Computed values

amorphous form of InGaZnO$_{4}$, O atom (of a hydroxyl; neighbours Zn at 2.00 Å (which has 4 O), Zn at 2.03 Å (4 O), Zn at 2.04 Å (4 O); H at 0.978 Å; 0.98 Å from the defect) at interstitial H (charge +1; as a hydroxyl; nearest metals Zn at 2.3 Å, Zn at 2.6 Å, Zn at 2.6 Å, Zn at 2.7 Å and Ga at 2.8 Å); LAK on r²SCAN geometries (remark: such values missed their lab check; a learned potential made the glass); quadrupole coupling C_Q of ¹⁷O: -5.23 MHz; field-gradient asymmetry η: 0.29